Simulation summary

DFT-HSE06 run on interstitial O in amorphous In-Zn oxide (In:Zn = 1:3), at a site where it rests at charge 0 as a peroxide ion, with O bonded to Zn at 2.00 Å, Zn at 2.08 Å, Zn at 2.22 Å, and O bonded to Zn at 2.04 Å, In at 2.13 Å, Zn at 2.13 Å, Fermi level at the conduction band minimum, against ½O2 (remark: a learned potential made the glass; not checked against measurements, and a related check on crystals missed; one site in one model) finished: formation energy of the defect in the 0 charge state = 1.01 eV, formation energy of the defect in the -2 charge state = -0.12 eV
DFT-HSE06 run on C in place of Si close to the boundary between the SiO2 film and the 4H-SiC(1-100) substrate, on the 4H-SiC side, 2.0 Å from interface 1, site with 4 C nearest neighbors (remark: one site in one model) finished: spin-only total magnetic moment of the supercell, charge state -2 = 0.00 μ_B, C–C bond length, the shortest bond of the C atom, in charge state -2 = 1.587 Å, intrinsic atomic orbital (IAO) partial charge of C in charge state -2 = -0.26 e
LAK on r²SCAN geometries run on In-Ga-Zn oxide (amorphous, 1:1:4 metal atomic ratio), O atom (bonded to 1 In, 1 Ga and 1 Zn; 3.21 Å from the defect) at an O vacancy (charge 0; the missing O was bonded to 2 Ga and 1 Zn; nearest metals Ga at 1.4 Å, Ga at 1.6 Å, Zn at 1.7 Å, Ga at 3.1 Å and Ga at 3.5 Å) (remark: such values missed their lab check; a learned potential made the glass) finished: ¹⁷O quadrupolar coupling constant C_Q = 4.88 MHz
HSE06-D3//r²SCAN+rVV10 run on Ga(NEt2)3 adsorbed on α-cristobalite SiO2(101) with 4.9 single silanols per nm², coverage 0.61 per nm², reacted: GaC12H31N3 (with H from the surface, on O) (remark: the same calculation in r2SCAN+rVV10 missed its lab check; counts from the monomer, though the vapour can be largely dimers; other products may be lower) finished: ΔE_ads, reactive, from the gas phase (exothermic < 0) = -2.70 eV
rev-vdW-DF2//PBE0-D3(BJ) run on gas-phase reaction AlH2(CH3CH(CH3)O) → AlH2 + CH3CH(CH3)O (remark: not checked against measurements) finished: molar reaction enthalpy at 298 K = 464.4 kJ mol⁻¹
rev-vdW-DF2 run on SiHN(CH3)2 adsorbed on Ni/Si-terminated NiSi(010) (axes b < a < c) finished: total net Bader charge summed over the adsorbate atoms = -0.16 e, ΔΦ upon adsorption (1 adsorbate per 1.16 nm²) = -0.80 eV, highest harmonic vibrational frequency of the adsorbate = 3019 cm-1
LAK on r²SCAN geometries run on amorphous InGaZnO4 of low density (5.24 g/cm³), In atom (bonded to 6 O at 2.09 to 2.24 Å), defect-free, quenched sample 6 (remark: such values missed their lab check, which had only other elements; a learned potential made the glass) finished: ¹¹⁵In nuclear quadrupole coupling constant (C_Q) = 143 MHz
DD-PBE0 run on an O vacancy in amorphous In-Ga-Zn oxide (In:Ga:Zn = 4:1:1) (remark: a learned potential made the glass; not checked against measurements; leaves out sites that trap nothing; some of its traps are shallow in r2SCAN, and may ionise in a larger cell) finished: SD of the (+2/0) CTL over sites = 0.33 eV, standard deviation of the (+2/0) charge transition level over sites, after any downhill hop in each charge state = 0.31 eV, σ of the (+2/0) transition level over sites, same site for both charge states = 0.31 eV
r²SCAN+rVV10 run on amorphous TiO2 with 4.1 OH per nm², carrying the product of Ru(dmbd)(CO)3 → Ru(dmbd)(CO)2* + CO, reaction Ru(dmbd)(CO)2* + H2 → RuH(CO)2(dmbd·H)* (and then RuC8H12O2 leaves to the gas), 1.46 nm² cell (remark: not checked against measurements; a lower path may exist; one patch of a glass that a learned potential made; the saddle may be that of another motion) finished: activation barrier from the adsorbed state = 1.00 eV, E_TS relative to the separated reactants = 0.75 eV
PBE0-D3(BJ)//ωB97X-D3(BJ) run on electron-attachment-induced fragmentation of vapor-phase CoHF2 into CoHF⁻ and neutral F (remark: not checked against measurements) finished: thermodynamic threshold (T = 0 K) = 2.03 eV
RPBE run on Σ19 (116)[1-10] STGB of CsCl-type NiAl (remark: not checked against measurements) finished: work of separation = 3.14 J m-2
TASK run on dangling bond on an N atom bonded to two Si, near the Si3N4–Si(001) interface, 4.2 Å into the a-Si3N4 from interface 2 (remark: one site in one model; one charge is only metastable; the glass itself may hold the carrier; the same calculation in HSE06 missed its lab check) finished: thermodynamic charge-state transition energy (0/-1) from the top of the silicon valence band = -0.90 eV
ωB97X-D3(BJ) run on gaseous SnMe3Ph⁺, doublet, cation of: trimethyl(phenyl)tin finished: Hirshfeld spin population on the phenyl ligand = 0.88
scalar-relativistic MP2 run on single gas-phase pair of neutral K and Xe atoms, state: lowest found, energy reference: free atoms (remark: not checked against measurements) finished: interaction energy ΔE_int at 0.4 Å = 3272.3 eV, interaction energy ΔE_int at 0.45 Å = 2390.7 eV, interaction energy ΔE_int at 0.5 Å = 1798.1 eV, interaction energy ΔE_int at 0.6 Å = 1040.2 eV, interaction energy ΔE_int at 0.7 Å = 631.2 eV, interaction energy ΔE_int at 0.8 Å = 411.1 eV
r²SCAN-D4//ωB97X-D3(BJ) run on gaseous Sn(O2CH)⁻, triplet, rearranged, anion of: (formato)tin (remark: the singlet is spin-contaminated, so the true gap is probably about twice this) finished: singlet–triplet splitting ΔE_ST (singlet minus triplet, no ZPE) = 0.20 eV
r²SCAN+SOC + Boltzmann transport with a constant mean free path run on Nb5Sr2O9 (P4/mmm, no. 123), relaxed using the r2SCAN functional (remark: not checked against measurements) finished: transverse orbital magnetoresistance Δρ/ρ at Bλ = 100 T nm (averaged over three axes) = 0.74 %, transverse orbital magnetoresistance Δρ/ρ at Bλ = 1000 T nm (averaged over three axes) = 48 %, longitudinal orbital magnetoresistance Δρ/ρ at Bℓ = 100 T nm, averaged over three axes = 0.066 %, longitudinal orbital magnetoresistance Δρ/ρ at Bℓ = 1000 T nm, averaged over three axes = 0.77 %
DD-PBE0 on r²SCAN+rVV10 geometries run on rutile TiO2 codoped with 1 Al_Ti and 1 F_O per 8 f.u., epitaxial (110) film at a biaxial strain of 0%, most stable of the arrangements tested, Cm phase (remark: not checked against measurements) finished: computed VBM–CBM gap = 3.5 eV
CCSD(T)//PBE0-D3(BJ) run on gas-phase reaction Cr(C2Me2)(CO)5 → Cr(CO)5 + butyne, C2Me2: 2-butyne, butyne: 2-butyne (remark: the program warned about an electronic state) finished: bond strength as the dissociation enthalpy at T = 298 K = 109.7 kJ mol⁻¹
scalar-relativistic ωB97M-V run on an isolated pair of neutral Ge and Hf atoms, lowest electronic state found, head-on collision, by centre-of-mass energy (remark: not checked against measurements; lacks spin-orbit coupling, which matters here) finished: minimum internuclear distance at a collision energy of 1 eV = 1.898 Å, minimum internuclear distance at a collision energy of 3 eV = 1.807 Å, minimum internuclear distance at a collision energy of 10 eV = 1.621 Å, minimum internuclear distance at a collision energy of 30 eV = 1.393 Å, minimum internuclear distance at a collision energy of 100 eV = 1.125 Å
PBEsol on rescaled r²SCAN geometries run on rhodium (Rh) (Fm-3m, no. 225), free-standing (100) slab, 1.14 nm thick,, slab of 6 atomic layers, ordered N adlayer (6.9 atoms/nm²) on the top surface finished: DOS(E_F) normalised by the number of atoms in the conductor = 1.63 states/(eV atom)
B2GP-PLYP-D3(BJ)//ωB97X-D3(BJ) run on the gas-phase dissociative ionization e⁻ + B(GeH3)Cl2 → B(GeH3)Cl + Cl⁺ + 2 e⁻ (remark: not checked against measurements) finished: thermodynamic threshold (T = 0 K) = 17.92 eV
B2GP-PLYP-D3(BJ)//ωB97X-D3(BJ) run on gas-phase dissociative ionization e⁻ + ZrCp2Me2 → ZrCp2Me⁺ + CH3 + 2 e⁻ (remark: not checked against measurements) finished: thermodynamic threshold (T = 0 K) = 8.29 eV
DFT-HSE06 run on intact Al–O bond near the amorphous Al2O3/amorphous SiO2 interface, 0.6 Å into the amorphous Al2O3 from interface 1, total charge 0, reaction: Al-O + H2O → Al-OH + H-O (remark: one path at one site in one model; the bonds that change differ from those named; an end point may not be fully relaxed; not checked against measurements) finished: E_IS relative to neutral site + H2O(g) = -0.97 eV
LAK on r²SCAN geometries run on In-Ga-Zn oxide (amorphous, 5:1:3 metal atomic ratio), pristine (remark: such values missed their lab check; a learned potential made the glass) finished: ¹⁷O C_Q magnitude averaged over sites and over 4 quenched models = 2.78 MHz, smallest site-averaged ¹⁷O C_Q magnitude among 4 quenched models = 2.62 MHz, mean ¹⁷O QCC magnitude (C_Q, highest of 4 quenched configurations) = 2.91 MHz, scatter (1σ) of the mean size of the quadrupole coupling C_Q of ¹⁷O (over 4 quenched samples) = 0.14 MHz, mean size of the quadrupole coupling C_Q of ⁶⁷Zn (mean over 4 quenched samples) = 21.4 MHz, mean size of the quadrupole coupling C_Q of ⁶⁷Zn (lowest of 4 quenched samples) = 19.9 MHz